Task: estimate the r2SCAN+rVV10 on r2SCAN geometries result for the recoil ejection of SiF from the surface of α-cristobalite SiO2(101) at a coverage of 4.9 F/nm² (outward momentum normal to the surface imparted to the entire SiF moiety, attached via 3 Si–O bonds with its Si lying 1.45 Å beneath the topmost atom, 1.63 nm² simulation cell, 0 K) (remark: not checked against measurements).
Answer: energy to remove a neutral SiF fragment to infinity without any relaxation 16.32 eV

Q: What does PBEsol on r2SCAN+rVV10 geometries give for a free-standing (100) film of 6 cation layers cut from antipolar orthorhombic (Pbca) Hf0.5Zr0.5O2 (indexed on a 10.0 × 5.2 × 5.1 Å cell, Hf and Zr in alternate planes, with 2 H2O taken up on each face per 27 Å² cell) (remark: not checked against measurements; sensitive to the arrangement of H)?
A: The magnitude of the vacuum-level offset between the two faces is 0.00 eV.

Task: estimate the DFT-LDA result for a 3-layer stack of α-In2Se3 (fourfold side down) in AbBcA BcCaB CaAbC stacking (anion positions in capital letters, lowest atomic plane first) (remark: not checked against measurements; rough, as the gap is nearly or fully closed).
Answer: van der Waals gap between the facing atomic planes of layers 1 and 2 from the bottom 2.745 Å and van der Waals gap between the facing atomic planes of layers 2 and 3 from the bottom 2.741 Å

Q: What does RPBE ΔSCF on r2SCAN+rVV10 geometries give for a C atom (in C14H17Ru; bonded to 2 H and C, and to 2 Ru of the surface) of the adsorbed product of the step Ru(EtCp)2 → C14H17Ru* + H* (Ru(EtCp)2 dissociates at a C-H bond of an ethyl's CH3) on clean Ru(0001) (at a coverage of 0.99/nm²) (remark: not checked against measurements; the product may have lower forms)?
A: The ΔE_B(C 1s) after adding the work function Φ of the adsorbate-free surface, relative to C bound to H, 2 C and Ru in gaseous (EtCp)2Ru (1.43, 1.43 and 2.18 Å from its non-H neighbors) is -0.53 eV.